First-principles data

## C₁₂H₂₂N₄O₁₀ in P-1, #2
HSE06 results
calculated electronic band gap: 6.0 eV

## RbCuMnCl5 in C2/c
HSE06 results
calculated electronic band gap: 1.2 eV